## NaS (Pm-3m)
PET-MAD-S 1.6 (machine-learned potential) results
energy relative to the P-62m structure: 418.8 meV/atom

## delta-TaN (Fm-3m)
PET-OMAD-S (machine-learned potential) results
energy relative to the P-62m structure: 240.8 meV/atom

## CoMnP (P-62m), started as Amm2
GGA-PBE results
remark: doubtful: it includes the strain energy of another functional's geometry
energy relative to the P-62m structure: 0.24 meV/atom